{"compound": "amorphous InGaZnO4 cooled from the melt at 3 K/ps", "system": "O atom (bonded to 2 In, 1 Ga and 1 Zn; 2.70 Å from the defect) at an O vacancy (charge +2; the missing O was bonded to 2 In, 1 Ga and 1 Zn; nearest metals In at 2.0 Å, Zn at 2.1 Å, Ga at 2.3 Å, In at 2.8 Å and In at 2.8 Å)", "method": "DFT-r2SCAN", "remark": "not checked against measurements; a learned potential made the glass; includes a lasting rearrangement of the glass; without the cell's charged background, about 0.2 eV higher per unit of positive charge; with the core hole its sign may differ", "initial-state contribution to the O 1s binding energy shift from the average over O atoms in the defect-free film [eV]": 0.21, "ΔEB(O 1s, initial state) with respect to the same site in the defect-free cell [eV]": 0.02}